formula; symmetry; functional; theoretical VBM–CBM gap [eV]
MgCo2Mn4O12; C2; hybrid DFT (HSE06); 3.2
CaBi2Se4; Cmcm; r2SCAN+rVV10; 1.1